Relaxed structures from a DFT study of interstitial Zn at the As core of the Frank partial of vacancy type in GaAs (F-43m)

They can include metastable forms and reference structures, such as a clean host or a free molecule. Learned potentials proposed many of the starting structures, and made any amorphous part.

The defect in the dipole's cell (As308Ga308Zn, charge -1, net moment 1 μB), relaxed in r2SCAN:
617
Lattice="21.3215 -21.2769 -1.8854 20.0624 21.2769 1.9412 0 0 16.0337" pbc="T T T"
As 23.976 -11.88 0.05
Ga 26.296 -11.043 0.029
As 26.297 -8.583 0.033
Ga 28.543 -7.611 0.01
Ga 14.808 -7.378 0.05
As 33.071 -7.447 0.035
Ga 7.86 -6.646 0.045
As 28.517 -5.202 0.024
As 14.832 -4.944 0.043
Ga 24.011 -4.544 0.046
As 7.899 -4.179 0.04
Ga 30.56 -3.875 0.036
Ga 10.263 -3.636 0.003
Ga 3.355 -2.96 0.021
Ga 29.543 -1.696 0.035
Ga 26.365 -1.225 0.031
As 3.503 -0.475 0.004
As 19.11 -18.343 0.09
Ga 21.498 -17.584 0.093
As 21.588 -15.12 0.071
Ga 23.949 -14.346 0.06
Ga 16.948 -14.099 0.079
As 17.004 -11.634 0.075
Ga 19.35 -10.947 0.068
Ga 12.429 -10.392 0.06
As 19.382 -8.497 0.069
As 12.439 -7.934 0.05
Ga 21.705 -7.754 0.057
Ga 35.273 -6.256 0.055
As 21.71 -5.309 0.061
Ga 17.181 -4.32 0.058
As 35.28 -3.731 0.052
Ga 37.636 -2.849 0.058
As 24.103 -2.11 0.053
As 17.223 -1.9 0.055
Ga 19.544 -1.171 0.054
As 37.705 -0.353 0.055
Ga 12.74 -0.567 0.152
Ga 14.986 2.141 0.224
As 12.636 1.779 0.863
Ga 9.477 7.576 1.799
As 7.361 6.189 1.938
As 14.091 7.663 1.926
As 9.537 10.035 1.879
Ga 11.686 11.341 1.916
Ga 27.466 -14.292 2.04
As 27.481 -11.787 2.042
Ga 29.69 -10.617 2.018
As 29.765 -8.155 2.033
Ga 25.158 -7.768 2.04
Ga 31.893 -6.777 2.042
As 25.158 -5.316 2.044
Ga 27.416 -4.384 2.029
As 31.893 -4.268 2.041
As 4.48 -3.848 2.033
Ga 6.855 -3.17 2.04
Ga 34.053 -2.93 2.049
As 27.734 -1.953 2.033
As 7.029 -0.643 2.02
As 34.064 -0.302 2.041
Ga 4.725 0.321 2.024
Ga 38.964 0.453 2.049
Ga 31.877 0.995 2.031
As 22.992 1.178 2.049
Ga 25.301 1.951 2.036
As 4.958 2.817 2.007
As 32.159 3.477 2.022
Ga 7.372 3.62 2.01
Ga 34.543 4.032 2.027
As 25.306 4.358 2.026
As 18.546 4.531 2.049
Ga 27.651 4.926 2.022
Ga 20.832 5.306 2.03
As 34.655 6.517 2.019
As 27.728 7.359 2.006
As 20.849 7.745 1.997
Ga 30.107 7.862 2.007
Ga 23.162 8.479 1.999
Ga 16.335 8.588 1.968
As 30.127 10.318 1.998
As 23.188 10.921 1.984
As 16.307 11.03 1.951
Ga 25.527 11.6 1.988
Ga 18.612 11.867 1.967
As 25.558 14.046 1.978
As 18.637 14.324 1.955
Ga 20.977 15.104 1.965
As 21.045 17.563 1.955
As 22.68 -18.41 2.105
Ga 17.939 -17.491 2.092
As 25.123 -15.153 2.071
As 18.067 -15.012 2.079
Ga 20.429 -14.279 2.076
As 20.486 -11.815 2.067
As 13.541 -11.315 2.068
Ga 22.823 -11.048 2.055
Ga 15.896 -10.705 2.073
As 22.849 -8.589 2.054
As 15.913 -8.252 2.073
As 8.964 -7.578 2.052
Ga 18.262 -7.612 2.067
Ga 11.328 -7.016 2.059
As 18.279 -5.174 2.072
As 11.347 -4.565 2.057
Ga 20.598 -4.449 2.062
Ga 13.737 -4.111 2.066
As 20.658 -2.012 2.066
As 13.796 -1.713 2.085
Ga 22.974 -1.249 2.051
Zn 10.313 -1.148 2.117
Ga 16.146 -1.074 2.09
As 16.275 1.323 2.102
Ga 18.535 2.102 2.068
Ga 13.994 5.268 2.132
As 11.571 4.759 2.527
As 12.777 1.531 3.388
As 10.854 6.889 3.674
Ga 12.9 8.286 3.913
As 12.893 10.72 3.927
As 15.15 14.255 3.945
As 17.506 17.602 3.949
As 19.988 20.877 3.946
Ga 26.282 -11.039 4.045
As 26.288 -8.578 4.048
Ga 28.52 -7.579 4.03
As 33.076 -7.46 4.044
As 28.504 -5.18 4.041
Ga 24.015 -4.545 4.047
As 7.887 -4.189 4.05
Ga 30.559 -3.872 4.043
As 35.28 -3.732 4.049
Ga 3.353 -2.961 4.037
As 24.104 -2.111 4.047
Ga 29.541 -1.694 4.022
Ga 26.368 -1.231 4.042
As 3.5 -0.478 4.038
As 37.706 -0.353 4.046
Ga 1.161 0.393 4.015
As 30.539 0.5 4.039
Ga 35.359 0.516 4.032
As 26.404 1.15 4.048
Ga 15.064 2.136 4.036
As 8.555 2.631 4.036
As 35.62 3.046 4.031
Ga 3.753 3.644 4
As 28.741 4.118 4.045
As 21.92 4.452 4.042
Ga 31.128 4.481 4.039
Ga 24.225 5.191 4.046
As 31.214 6.939 4.018
Ga 33.574 7.496 4.018
As 24.274 7.62 4.004
As 17.441 7.788 3.993
Ga 26.613 8.273 3.989
Ga 19.737 8.589 4.002
As 26.641 10.705 3.987
As 19.748 11.036 3.978
Ga 29.014 11.245 3.998
Ga 15.132 11.776 3.955
Ga 22.074 11.794 3.986
As 22.114 14.249 3.974
Ga 24.466 14.958 3.984
Ga 17.468 15.132 3.958
Ga 19.877 18.401 3.957
As 19.103 -18.343 4.101
Ga 21.491 -17.582 4.105
As 21.582 -15.119 4.084
Ga 23.94 -14.342 4.074
Ga 16.947 -14.106 4.079
As 23.967 -11.876 4.063
As 17.005 -11.64 4.068
Ga 19.351 -10.949 4.068
Ga 12.437 -10.382 4.072
As 19.383 -8.499 4.063
As 12.444 -7.926 4.073
Ga 21.707 -7.756 4.057
Ga 14.808 -7.359 4.091
Ga 7.856 -6.654 4.055
Ga 35.275 -6.258 4.058
As 21.713 -5.311 4.056
As 14.825 -4.92 4.11
Ga 17.179 -4.317 4.087
Ga 10.252 -3.666 4.114
Ga 37.637 -2.849 4.061
As 17.227 -1.897 4.115
Ga 19.546 -1.164 4.08
Ga 12.733 -0.761 4.102
Ga 8.173 0.147 4.095
As 19.569 1.266 4.099
Ga 21.867 2.018 4.055
As 15.178 4.527 4.096
Ga 17.44 5.356 4.052
Ga 11.045 3.11 4.255
As 10.327 -1.219 4.452
Ga 28.619 1.827 4.801
Ga 9.562 7.335 5.795
As 9.602 9.886 5.836
As 7.355 6.143 5.906
As 13.996 7.537 5.949
Ga 11.686 11.32 5.927
Ga 27.498 -14.311 6.047
As 27.493 -11.803 6.037
Ga 29.721 -10.663 5.96
As 29.777 -8.183 6.007
Ga 31.894 -6.777 6.041
Ga 27.411 -4.375 6.047
As 31.893 -4.263 6.047
As 4.483 -3.848 6.046
As 27.743 -1.946 6.046
As 34.13 -0.333 6.048
Ga 31.939 0.873 6.039
Ga 25.231 1.914 6.042
As 4.962 2.808 6.004
As 32.157 3.412 6.03
Ga 7.382 3.592 6.03
Ga 34.529 4.022 6.03
As 25.349 4.342 6.031
Ga 27.677 5.061 6.027
Ga 20.812 5.291 6.047
As 34.653 6.509 6.018
As 27.715 7.458 6.014
As 20.859 7.734 6.002
Ga 30.11 7.885 6.016
Ga 16.25 8.523 5.987
Ga 23.17 8.478 6.006
As 30.135 10.336 6.007
As 23.188 10.918 5.992
As 16.283 10.986 5.966
Ga 25.531 11.579 5.999
Ga 18.591 11.846 5.978
As 25.558 14.029 5.99
As 18.626 14.309 5.966
Ga 20.968 15.096 5.976
As 21.041 17.558 5.967
As 22.684 -18.407 6.111
Ga 17.934 -17.487 6.101
As 25.138 -15.15 6.073
As 18.061 -15.008 6.088
Ga 20.422 -14.275 6.085
As 20.48 -11.811 6.075
As 13.548 -11.337 6.066
Ga 22.816 -11.042 6.067
Ga 15.904 -10.733 6.075
As 22.843 -8.583 6.064
As 15.933 -8.29 6.069
Ga 25.152 -7.76 6.052
As 8.971 -7.574 6.064
Ga 18.276 -7.631 6.072
Ga 11.34 -7.018 6.093
As 25.153 -5.309 6.054
As 18.301 -5.197 6.072
As 11.358 -4.564 6.124
Ga 20.612 -4.463 6.064
Ga 13.714 -3.987 6.115
Ga 6.864 -3.178 6.06
Ga 34.072 -2.947 6.055
As 20.686 -2.029 6.064
Ga 22.99 -1.258 6.054
Ga 16.112 -1.026 6.125
As 7.036 -0.661 6.126
Ga 4.736 0.312 6.058
Ga 38.94 0.454 6.055
As 22.954 1.168 6.054
As 16.06 1.378 6.143
Ga 18.395 2.107 6.086
As 18.513 4.536 6.076
Ga 13.899 5.087 6.085
As 13.726 -1.537 6.205
As 12.109 3.45 6.397
Ga 28.619 1.827 7.274
As 10.709 6.886 7.852
Ga 12.826 8.223 7.941
As 12.877 10.681 7.938
As 19.96 20.877 7.949
Ga 26.293 -11.04 8.046
As 26.295 -8.58 8.05
Ga 28.542 -7.61 8.026
As 28.515 -5.201 8.04
Ga 3.337 -2.963 8.041
Ga 26.366 -1.225 8.043
As 3.448 -0.477 8.03
Ga 1.129 0.398 8.012
As 30.539 0.5 8.038
As 26.405 1.155 8.037
As 35.616 3.048 8.037
Ga 3.766 3.649 8.002
As 28.739 4.121 8.014
As 21.931 4.452 8.044
Ga 31.127 4.479 8.018
Ga 24.233 5.191 8.018
As 31.214 6.935 8.017
Ga 33.577 7.481 8.018
As 24.275 7.621 8.016
As 17.453 7.79 7.987
Ga 26.614 8.273 8.035
Ga 19.746 8.588 7.996
As 26.644 10.706 8.014
As 19.751 11.035 7.983
Ga 29.018 11.247 8.013
Ga 15.109 11.768 7.96
Ga 22.075 11.793 7.992
As 22.114 14.248 7.982
As 15.141 14.252 7.954
Ga 24.465 14.959 7.991
Ga 17.459 15.13 7.965
As 17.497 17.6 7.956
Ga 19.866 18.4 7.965
As 19.102 -18.342 8.106
Ga 21.489 -17.58 8.109
As 21.584 -15.117 8.088
Ga 23.944 -14.342 8.077
Ga 16.948 -14.101 8.093
As 23.973 -11.876 8.066
As 17.005 -11.636 8.086
Ga 19.351 -10.949 8.081
Ga 12.439 -10.431 8.071
As 19.384 -8.499 8.08
As 12.463 -7.988 8.065
Ga 21.706 -7.754 8.07
Ga 14.824 -7.398 8.067
As 33.07 -7.447 8.052
Ga 7.86 -6.651 8.065
Ga 35.272 -6.256 8.071
As 21.712 -5.309 8.072
As 14.861 -4.968 8.059
Ga 24.013 -4.543 8.06
Ga 17.203 -4.332 8.076
As 7.901 -4.186 8.068
Ga 30.559 -3.875 8.052
As 35.278 -3.731 8.069
Ga 37.634 -2.849 8.073
As 24.105 -2.109 8.061
As 17.278 -1.913 8.078
Ga 29.541 -1.695 8.053
Ga 19.583 -1.17 8.068
As 37.703 -0.353 8.067
Ga 35.358 0.517 8.062
As 19.581 1.261 8.057
Ga 21.875 2.018 8.059
As 8.602 2.822 8.057
As 15.128 4.54 8.125
Ga 17.399 5.362 8.084
Ga 10.272 -3.657 8.168
Ga 8.307 0.194 8.16
Ga 14.986 2.139 8.243
Ga 10.702 4.39 8.155
Ga 12.712 -0.608 8.312
As 10.355 -1.25 8.804
As 12.645 1.771 8.89
Ga 9.476 7.573 9.815
As 14.091 7.663 9.943
As 9.536 10.033 9.896
Ga 11.685 11.341 9.933
Ga 29.689 -10.615 10.034
As 29.764 -8.153 10.049
Ga 27.414 -4.383 10.045
As 4.458 -3.861 10.049
As 27.731 -1.952 10.049
As 6.905 -0.661 10.036
Ga 4.653 0.334 10.04
Ga 31.877 0.995 10.048
As 4.951 2.821 10.024
As 32.159 3.476 10.039
Ga 7.379 3.616 10.028
Ga 34.543 4.031 10.041
As 25.306 4.357 10.043
Ga 27.65 4.923 10.039
Ga 20.834 5.307 10.046
As 7.359 6.187 9.956
As 34.654 6.516 10.03
As 27.727 7.355 10.023
As 20.849 7.745 10.013
Ga 30.105 7.857 10.024
Ga 23.162 8.478 10.016
Ga 16.335 8.587 9.984
As 30.128 10.31 10.015
As 23.186 10.92 10.001
As 16.306 11.03 9.968
Ga 25.525 11.597 10.007
Ga 18.61 11.866 9.983
As 25.558 14.041 9.999
As 18.633 14.321 9.972
Ga 20.971 15.1 9.982
As 21.032 17.559 9.972
As 22.672 -18.407 10.119
Ga 17.937 -17.49 10.11
As 25.119 -15.149 10.088
As 18.065 -15.011 10.097
Ga 20.426 -14.278 10.094
Ga 27.463 -14.289 10.054
As 20.483 -11.814 10.084
As 27.479 -11.785 10.058
As 13.549 -11.336 10.086
Ga 22.821 -11.046 10.073
Ga 15.901 -10.718 10.09
As 22.846 -8.587 10.071
As 15.926 -8.267 10.09
Ga 25.156 -7.766 10.058
As 8.967 -7.595 10.068
Ga 18.273 -7.622 10.084
Ga 11.352 -7.121 10.075
Ga 31.891 -6.775 10.059
As 25.155 -5.314 10.061
As 18.297 -5.185 10.089
As 11.412 -4.703 10.069
Ga 20.611 -4.452 10.079
As 31.891 -4.267 10.058
Ga 13.777 -4.146 10.082
Ga 6.827 -3.185 10.056
Ga 34.052 -2.929 10.066
As 20.685 -2.015 10.083
As 13.912 -1.755 10.101
Ga 22.992 -1.249 10.068
Ga 16.228 -1.078 10.108
As 34.065 -0.301 10.057
Ga 38.949 0.454 10.067
As 22.995 1.178 10.065
As 16.286 1.321 10.118
Ga 25.302 1.951 10.052
Ga 18.541 2.103 10.085
As 18.549 4.532 10.065
Ga 13.996 5.268 10.149
As 11.575 4.755 10.547
As 10.325 -1.283 11.365
As 12.791 1.524 11.411
As 10.855 6.886 11.688
Ga 12.899 8.285 11.929
As 12.892 10.719 11.944
Ga 28.519 -7.578 12.047
Ga 10.256 -3.69 11.971
Ga 3.335 -2.965 12.049
Ga 29.54 -1.693 12.038
Ga 12.695 -0.803 11.977
As 3.449 -0.481 12.045
Ga 8.222 0.092 11.972
Ga 1.129 0.397 12.034
As 8.562 2.599 12.037
As 35.617 3.047 12.049
Ga 3.746 3.65 12.011
As 31.214 6.935 12.035
Ga 33.578 7.482 12.036
As 24.272 7.617 12.021
As 17.441 7.787 12.009
Ga 26.611 8.266 12.006
Ga 19.735 8.586 12.019
As 26.637 10.696 12.004
As 19.745 11.033 11.995
Ga 29.01 11.232 12.015
Ga 15.131 11.775 11.972
Ga 22.07 11.789 12.002
As 22.105 14.242 11.991
As 15.147 14.253 11.962
Ga 24.455 14.949 12
Ga 17.464 15.131 11.975
As 17.499 17.6 11.966
Ga 19.866 18.401 11.974
As 19.964 20.878 11.964
As 19.103 -18.342 12.119
Ga 21.491 -17.582 12.122
As 21.581 -15.118 12.103
Ga 23.939 -14.341 12.092
Ga 16.947 -14.107 12.099
As 23.965 -11.875 12.081
As 17.005 -11.642 12.091
Ga 19.352 -10.951 12.089
Ga 26.281 -11.038 12.062
Ga 12.446 -10.417 12.096
As 26.287 -8.577 12.066
As 19.385 -8.501 12.087
As 12.465 -7.975 12.094
Ga 21.708 -7.757 12.078
As 33.075 -7.459 12.061
Ga 14.822 -7.378 12.107
Ga 7.855 -6.662 12.069
Ga 35.274 -6.258 12.075
As 21.715 -5.312 12.079
As 28.502 -5.179 12.058
As 14.851 -4.943 12.127
Ga 24.016 -4.545 12.068
Ga 17.199 -4.33 12.103
As 7.886 -4.197 12.056
Ga 30.557 -3.872 12.061
As 35.279 -3.732 12.067
Ga 37.634 -2.849 12.08
As 24.106 -2.112 12.072
As 17.282 -1.911 12.126
Ga 19.585 -1.165 12.1
Ga 26.369 -1.231 12.063
As 37.704 -0.352 12.069
As 30.54 0.5 12.057
Ga 35.358 0.517 12.052
As 26.403 1.15 12.066
As 19.576 1.265 12.115
Ga 21.871 2.019 12.072
Ga 15.072 2.133 12.054
As 28.74 4.116 12.062
As 15.181 4.524 12.11
As 21.92 4.452 12.058
Ga 31.127 4.478 12.056
Ga 24.225 5.189 12.063
Ga 17.441 5.355 12.068
Ga 11.046 3.094 12.263
Ga 28.618 1.825 12.819
Ga 9.562 7.335 13.805
As 7.356 6.14 13.914
As 9.602 9.886 13.851
Ga 11.685 11.321 13.944
Ga 29.721 -10.663 13.976
As 29.778 -8.184 14.023
As 11.353 -4.556 14.029
As 7.044 -0.665 14.029
Ga 4.742 0.31 14.014
As 4.96 2.806 14.007
As 32.156 3.412 14.048
Ga 7.378 3.587 14.018
As 25.348 4.34 14.049
Ga 27.676 5.058 14.045
As 34.653 6.508 14.042
As 13.996 7.534 13.964
As 27.713 7.454 14.031
As 20.858 7.732 14.019
Ga 30.108 7.879 14.033
Ga 16.249 8.521 14.004
Ga 23.169 8.475 14.023
As 30.136 10.329 14.025
As 23.185 10.915 14.008
As 16.282 10.984 13.983
Ga 25.529 11.574 14.014
Ga 18.589 11.844 13.995
As 25.556 14.024 14.002
As 18.622 14.306 13.983
Ga 20.962 15.092 13.992
As 21.028 17.554 13.983
As 22.691 -18.409 14.125
Ga 17.936 -17.488 14.12
As 25.141 -15.154 14.088
As 18.062 -15.008 14.108
Ga 20.423 -14.276 14.105
Ga 27.501 -14.315 14.06
As 20.48 -11.811 14.096
As 27.494 -11.805 14.052
As 13.548 -11.337 14.102
Ga 22.817 -11.043 14.087
Ga 15.904 -10.733 14.098
As 22.843 -8.584 14.084
As 15.933 -8.29 14.098
Ga 25.152 -7.761 14.071
As 8.97 -7.574 14.077
Ga 18.275 -7.631 14.095
Ga 11.338 -7.012 14.065
Ga 31.894 -6.777 14.058
As 25.153 -5.31 14.075
As 18.3 -5.197 14.101
Ga 20.612 -4.463 14.088
Ga 27.411 -4.375 14.067
As 31.893 -4.263 14.065
Ga 13.711 -3.987 14.102
As 4.482 -3.849 14.051
Ga 6.863 -3.18 14.064
Ga 34.072 -2.946 14.073
As 20.687 -2.029 14.098
As 27.743 -1.947 14.068
As 13.722 -1.537 14.106
Ga 22.99 -1.259 14.082
Ga 16.111 -1.029 14.081
As 34.13 -0.332 14.068
Ga 38.94 0.455 14.081
Ga 31.939 0.873 14.058
As 22.954 1.167 14.073
Ga 25.23 1.912 14.061
Ga 18.398 2.106 14.102
Ga 34.529 4.022 14.051
As 18.513 4.534 14.091
Ga 13.9 5.084 14.098
Ga 20.812 5.29 14.064
As 16.064 1.375 14.157
As 12.109 3.447 14.409
Ga 28.619 1.827 15.293
As 10.365 -1.169 15.819
As 10.707 6.893 15.866
Ga 8.259 0.256 16.021
Ga 1.164 0.394 16.03
Ga 3.773 3.643 16.014
As 28.739 4.121 16.033
Ga 31.127 4.479 16.037
Ga 24.232 5.19 16.036
As 31.214 6.935 16.036
Ga 33.577 7.481 16.045
As 24.274 7.62 16.033
As 17.452 7.789 16.004
Ga 12.828 8.224 15.957
Ga 19.745 8.588 16.013
As 12.877 10.681 15.954
As 26.644 10.705 16.029
As 19.751 11.035 16
Ga 29.018 11.247 16.027
Ga 15.109 11.768 15.977
Ga 22.075 11.793 16.008
As 22.113 14.247 15.997
As 15.141 14.252 15.971
Ga 24.465 14.958 16.001
Ga 17.459 15.13 15.983
As 17.497 17.6 15.974
Ga 19.866 18.4 15.985
As 19.96 20.877 15.98
As 30.539 0.5 16.056
Ga 35.359 0.518 16.083
As 26.405 1.154 16.056
As 19.576 1.26 16.076
Ga 21.872 2.016 16.077
As 8.588 2.843 16.056
As 35.618 3.048 16.057
As 15.126 4.541 16.14
As 21.929 4.45 16.062
Ga 17.399 5.361 16.1
Ga 26.614 8.273 16.052
Ga 10.708 4.401 16.162
